Simulation summary

compound	space group	system	method	remark	result
ordered In$_{1.5}$Al$_{0.5}$O$_{3}$	R-3	O interstitial (O$_\text{i}$)	r²SCAN with HSE06 band edges	further charges may be stable	ZPL of the conduction-band-to-defect transition (initial charge state +1) 2.29 eV; E$_{rel}$ (e⁻ capture at q = +1) 1.09 eV; mean phonon energy of the q → q − 1 electron-capture transition with q = +1 61 meV; lower bound on the electron–phonon coupling strength (Huang–Rhys S) for electron capture at defect charge +1 17.8; classical barrier height E$_{b}$ for radiationless electron capture at defect charge +1 0.33 eV; emission peak energy for radiative electron capture in charge state +1 1.20 eV
(001) CoCu$_{3}$Al$_{4}$ surface	P4/mmm	Al termination above Cu, Al and Co	r²SCAN	-	WF 4.6 eV
Sr2CoGe2O7	P-421m	(101) surface, ending in O (out of GeO) over Sr, O, O, Ge (out of GeO) and O	r²SCAN+U	-	magnetization integrated within the sphere around each topmost Co atom 2.42 μB
SbAs$_{3}$Se$_{6}$	P2$_{1}$/m	Ni-for-As substitution (NiAs), site 2e at 0.59 0.25 0.63	r²SCAN+rVV10 with HSE06 band edges	-	charge-state transition level (+/0) referenced to the VBM 0.00 eV; charge-state transition level (+/0) under the CBM 0.94 eV; charge-state transition level (0/−) referenced to the VBM 0.17 eV; charge-state transition level (0/−) under the CBM 0.77 eV; charge-state transition level (−/3−) referenced to the VBM 0.93 eV; charge-state transition level (−/3−) under the CBM 0.01 eV
YCuAgIn	F-43m	(100) surface, ending in half a plane of CuAg over YIn	r²SCAN	-	average surface stress (f$_{xx}$ + f$_{yy}$)/2 (positive in tension) 0.8 N/m
(100) La$_{3}$AsO$_{3}$ surface	C2/m	O termination above La, from the bulk band edges	r²SCAN	-	ionisation energy 2.7 eV
(100) luzonite-type In$_{0.75}$Ga$_{0.25}$As surface	P-43m	a half layer of In termination above 2 As, from the bulk band edges	HSE06	-	conduction band minimum below the vacuum level 4.2 eV
(001) La$_{6}$RhGe$_{2}$S$_{14}$ surface	P1	S termination above S and La, from the bulk band edges	r²SCAN	-	ionisation energy 5.0 eV
(10-12) YZnGa surface	P6$_{3}$/mmc	ZnGa termination above 2 Y	r²SCAN	-	WF 3.5 eV
indium monoarsenide	-	Sn-for-In substitution (SnIn), in the growth that favours it most	r²SCAN+rVV10 with HSE06 band edges	further charges may be stable	formation energy in the +1 charge state with the Fermi level at the valence band maximum -0.48 eV; formation energy in the 0 charge state with the Fermi level at the valence band maximum -0.06 eV
GaTe$_{1-x}$S$_{x}$ (x = 0.114)	P6$_{3}$/mmc	random substitutional alloy	r²SCAN+rVV10	-	formation energy -0.4 eV per atom
LiMg4Os2H13	P63/mmc	(0001) surface, ending in MgH3 over Os	r²SCAN	-	surface relaxation Δz of the outer Mg atoms (relative to the slab center, outward positive) -0.34 Å; surface relaxation Δz of the outer H atoms (relative to the slab center, outward positive) 0.09 Å